crystal; space group; functional; result
Cu2MgGeTe4; #121; HSE06+D3; net moment 0.0 μB per atom
Na3Sr2SbO6; #12; hybrid DFT (HSE06); theoretical band gap 4.0 eV
Ni8Sn7Ge(BO3)16; #148; r²SCAN+U; energy of formation -2.2 eV per atom
Pb15Zr16RuO48; #1; DFT (r2SCAN); volume 15 Å³ per atom